Computed values

PBEsol predicts that tetragonal CaMgO2 in P4/nmm has a formation energy of -2.7 eV/atom.

PET-OMat-S (machine-learned potential) gives WRuCoNi in Pmmm (+2% biaxial strain in the (001) plane) a volume of 13 Å³/atom.

PET-OMAD-S (machine-learned potential) gives rhombohedral In4GaAs3Sb2 in R3m (+0.5% biaxial strain in the (11-20) plane) a lowest optical phonon at the zone centre (negative if imaginary) of 26.10 cm⁻¹.

PBEsol gives tetragonal SrSeO4 in I4_1/a (-2.25% biaxial strain in the (001) plane, other dimensions held) a calculated smallest direct gap of 3.886 eV.

LDA predicts that orthorhombic ZrSi2 in Cmcm (-3% biaxial strain in the (001) plane) has a lowest optical phonon at the zone centre (negative if imaginary) of 163.9 cm⁻¹.

optB88-vdW gives orthorhombic CsRbAu2F8 in Imm2 (remark: doubtful: it includes the strain energy of another functional's geometry) an energy of mixing from CsAuF4 and RbAuF4 in the Immm structure of 3.319 meV/atom.

PBEsol+D3(BJ) gives GaSe in Pnnm a calculated band gap of 1.0 eV. When GaSe (layered) is measured, the band gap is 2.05 eV.

PBEsol+D3(BJ) predicts that monoclinic KO2F2 in C2/m has a density of states within about 0.2 eV of the Fermi level of 0.633 states/eV per atom.

HSE06 gives cubic perovskite KTaO3 (+0.75% biaxial strain in the (110) plane) a calculated band gap of 3.4 eV. When KTaO3 (Pm-3m) is measured, the band gap is 3.6 eV (n-type).

MACE-MPA-0 (machine-learned potential) predicts that Sc2GaAlN4 in I-4 (+1.6% biaxial strain in the (001) plane) has an energy relative to the unstrained cell of 2.273 meV/atom and a mean in-plane stress, positive in tension of 1.657 GPa.

HSE06 predicts that rhombohedral V2RhC in R3m has a calculated band gap of 0.0 eV.

LDA predicts that monoclinic Ba2LaTaO6 in C2/m (-3% biaxial strain in the (001) plane) has a volume of 15 Å³/atom.

HSE06 gives AuIn2 in I4/mcm a formation energy of -0.2 eV/atom. Experimentally, AuIn2 (Fm-3m) has a formation enthalpy of -18 kcal/mol, or -0.26 eV/atom (298.15 K).

r2SCAN+SOC predicts that orthorhombic CdPtSn2O6 in Cmmm (-1.5% uniaxial strain along [001]) has a density of states within about 0.2 eV of the Fermi level of 0.066 states/eV per atom.

rev-vdW-DF2 predicts that tetragonal Pb4CGe3 in P-4m2 (-1.5% biaxial strain in the (001) plane) has a lowest optical phonon at the zone centre (negative if imaginary) of 20.02 cm⁻¹.

r2SCAN predicts that Fe7Ga in I4/mmm (+1.5% biaxial strain in the (110) plane) has a lattice constant a of 4.054 Å, a lattice constant c of 11.69 Å, a density of 7.972 g/cm³, a mean distance to the nearest neighbour of 2.485 Å, a shortest distance from Fe to its first shell of neighbours of 2.473 Å and a longest distance from Fe to its first shell of neighbours of 2.994 Å.

PBEsol gives cubic Ba2InPO6 in Fm-3m (remark: without LO-TO splitting) a highest zone-center phonon of 738 cm-1.

PBEsol gives trigonal GeSn2 in P3m1 (+3% uniaxial strain along [0001]) (remark: without LO-TO splitting) a highest zone-center phonon of 213 cm-1.

optB88-vdW gives monoclinic Zr2WS6 in C2/m (remark: doubtful: it includes the strain energy of another functional's geometry) a formation energy of -1.3 eV/atom.

optB88-vdW predicts that tetragonal YAuIn5 in P4/mmm has a formation energy of -0.3 eV/atom.

LDA predicts that Pd4GeSi in P4mm has a density of states within about 0.2 eV of the Fermi level of 0.171 states/eV per atom.

PBEsol predicts that Mo5RuCuAl in Pmm2 has a calculated band gap of 0.0 eV.

optB88-vdW predicts that orthorhombic Mo3CuAl2 in Amm2 has a density of states within about 0.2 eV of the Fermi level of 0.778 states/eV per atom.

r2SCAN+D3(BJ) gives tetragonal NbSiSe in P4/nmm a lattice constant a of 3.420 Å, a lattice constant c of 9.344 Å, a density of 6.077 g/cm³, a mean distance to the nearest neighbour of 2.583 Å and a mean distance from Si to its 8 nearest neighbours of 2.521 Å.